{"compound": "GaN(0001), with OH on three in four of the top Ga atoms and H2O on the rest, after adsorbing 1.0 HF per nm²", "system": "1.05 nm² cell", "method": "HSE06//r²SCAN+rVV10", "remark": "a rebuilt layer, which a real surface needn't reach; the polar slab has an unscreened field; the starting surface has a lower form", "lowest unoccupied level of the slab's upper half (relative to vacuum) [eV]": -3.42}